formula, symmetry, system, theory, result
Pt7 V1 (100), No. 139, slab thickness = 5.8 Å, GGA-PBEsol, D(E) averaged from about 0.2 eV below to about 0.2 eV above EF 1.157 states/eV per atom; spin polarization P close to the Fermi level 12.52 %; highest spin magnetic moment among all atomic sites 0.559 Bohr magnetons
B4 Co2 Ta1 (010), No. 71, slab thickness = 7.8 Å, r²SCAN, D(E) averaged from about 0.2 eV below to about 0.2 eV above EF 0.408 states/eV per atom